Simulation summary

Mg14ZnCoO16 (Pmmm, No. 47)
functional: r2SCAN+U
elastic stiffness constant C11: 307 GPa
elastic stiffness constant C12: 101 GPa
elastic stiffness constant C13: 102 GPa
elastic stiffness constant C22: 306 GPa
elastic stiffness constant C23: 103 GPa
elastic stiffness constant C33: 305 GPa

Y4Rh3Zn (P4/mmm, No. 123)
functional: DFT (r2SCAN)
DOS(E_F): 0.58 per eV per atom

YPd2Pt3 (P6/mmm, No. 191)
functional: DFT (r2SCAN)
ΔH_f: -0.68 eV per atom

Ba2ThMg2Bi4 (C2/m, No. 12)
functional: r2SCAN+rVV10
elastic stiffness constant C11: 73.2 GPa
elastic stiffness constant C12: 19.5 GPa
elastic stiffness constant C13: 21.7 GPa
elastic stiffness constant C22: 79.7 GPa
elastic stiffness constant C23: 28.4 GPa
elastic stiffness constant C33: 64.7 GPa

BaGeSe2 (C2/c, No. 15)
functional: r2SCAN+rVV10
ΔH_f: -1.25 eV per atom

ZnO (zinc monoxide) (P3m1, No. 156)
functional: r2SCAN shifted to the HSE06 gap
ordinary-ray index of refraction at a wavelength of 589 nm: 2.06
n_c(589 nm): 2.07
lab value: ZnO (P63mc): refractive index = 1.999 (single crystal, at 600 nm, in the basal plane, uniaxial crystal); ZnO (wurtzite, P63mc): refractive index = 2.01 (single crystal, at 600 nm, along c)

KLiTeCl6 (P312, No. 149)
functional: r2SCAN+rVV10 shifted to the HSE06 gap
long-wavelength refractive index: 1.96
high-frequency dielectric constant ε_∞: 3.84
refractive index n (λ = 589 nm): 2.06
birefringence Δn at long wavelengths: 0.027
optical birefringence at 589 nm: 0.035
Abbe number (ν_d): 12

L12 CoPt3
functional: DFT (r2SCAN)
average partial charge on cobalt by Bader partitioning: 0.79 e
average partial charge on platinum by Bader partitioning: -0.26 e

La3YAl4 (P4/mmm, No. 123)
functional: DFT (r2SCAN)
unscreened plasma energy of the conduction electrons: 3.00 eV
smallest eigenvalue of the unscreened plasma frequency tensor: 2.43 eV
energy of the lowest-lying plasmon: 12.27 eV
−ε′/ε″ (633 nm): 0.26
fraction of incident sunlight absorbed by an opaque specimen: 38 %
luminous transmittance T_lum for a 10 nm thin film: 19 %

Nb3MoMn2 (P4/mmm, No. 123)
functional: DFT (r2SCAN)
elastic stiffness constant C11: 259 GPa
elastic stiffness constant C12: 67.7 GPa
elastic stiffness constant C13: 79.8 GPa
elastic stiffness constant C33: 277 GPa
elastic stiffness constant C44: 40.0 GPa
elastic stiffness constant C66: 38.4 GPa

barringerite (diiron phosphide)
functional: DFT (r2SCAN)
CIELAB lightness: 78
CIELAB a*: 3
b*: 1
C* (CIELAB color): 3

BaCu2Si (Pmmn, No. 59)
functional: DFT (r2SCAN)
unscreened plasma energy of the conduction electrons: 3.29 eV
smallest eigenvalue of the unscreened plasma frequency tensor: 1.87 eV
energy of the lowest-lying plasmon: 11.01 eV
−ε′/ε″ (633 nm): 0.09
fraction of incident sunlight absorbed by an opaque specimen: 48 %
luminous transmittance T_lum for a 10 nm thin film: 36 %